DFT results

r2SCAN meta-GGA run on Al₂CN₂O₂ [P6₃/mmc, hexagonal] finished: hole effective mass (harmonic mean over directions) = 1.388 m_e
r2SCAN meta-GGA run on NiFeLaSi₂ [I4̄m2, tetragonal] (remark: without LO-TO splitting) finished: highest phonon wavenumber at q = 0 (without LO–TO splitting) = 376 cm^-1
PET-OMat-S (machine-learned potential) run on In₂Mg₂NaBa [P3̄m1, trigonal] (remark: without LO-TO splitting) finished: highest phonon wavenumber at q = 0 (without LO–TO splitting) = 213 cm^-1
DFT (PBEsol) run on Zr₂LuN₃ [I4/mmm, tetragonal] finished: bulk modulus = 242 GPa
HSE06 hybrid DFT run on TaBa₂NaO₅ [Immm, orthorhombic] finished: calculated smallest direct gap = 4.398 eV
DFT (PBEsol) run on ordered In₀.₂₅Ga₀.₅Al₀.₂₅Sb₀.₅As₀.₅ [Amm2, orthorhombic] finished: cell volume per atom = 27.0 Å^3/atom
DFT (PBEsol) run on SnCs₂F₃Br [I4mm, tetragonal] finished: cell volume per atom = 29.5 Å^3/atom
DD-r2SCANH run on Sc2AlF9 [P-3m1], -0.8% biaxial strain in the (0001) plane finished: calculated band gap Eg = 13.46 eV
DFT (PBEsol) run on TiCs₂Se₃ [Cmcm, orthorhombic], biaxial ε∥ = -2%, (010) plane finished: calculated band gap Eg = 0.57 eV
r2SCAN meta-GGA run on GaPt₃Ba₂ [Pmm2, orthorhombic] finished: mean density of states in a window of roughly ±0.2 eV centred on EF = 0.473 states/eV per atom, shear modulus (VRH average) = 23.19 GPa, Hill-averaged Young's modulus = 62.74 GPa, Poisson's ratio νH in the Hill approximation = 0.353, polycrystalline longitudinal sound velocity = 3.220 km s⁻¹, aggregate shear-wave velocity VS = 1.536 km s⁻¹
PET-OMat-S+D3(BJ) (machine-learned potential) run on Cs3KAg2P2 [Pm] finished: bulk modulus = 17 GPa
r2SCAN meta-GGA run on CuNi [I4₁/amd, tetragonal], in the AuCu lattice finished: mean density of states in a window of roughly ±0.2 eV centred on EF = 1.025 states/eV per atom, average band velocity magnitude at EF = 2.676 10⁵ m/s, spin polarization around the Fermi energy = -65.85 %, largest local magnetic moment (spin contribution) = 0.790 μB, intraband plasma frequency ωp (isotropic average) = 5.720 eV, ab-plane unscreened plasma frequency = 5.772 eV